| Crystal | System | Theory | Remark | Activation energy from the adsorbed state [eV] | ΔETS (vs. separated reactants) [eV] |
|---|---|---|---|---|---|
| SiOCH model surface of methylated a-SiO₂ (2.8 Si-CH₃/nm², 1.4 OH/nm²) | reaction O-H* + RuCpEt(CO)2 → O-RuEt(CO)2* + CpH (RuCpEt(CO)2 = dicarbonyl(cyclopentadienyl)(ethyl)ruthenium), 1.45 nm² cell | HSE06-D3(BJ)//r2SCAN+rVV10 | r2SCAN+rVV10 missed its lab check on barriers; one patch of a glass that a learned potential made; the slab may have a lower form | 1.37 | 0.53 |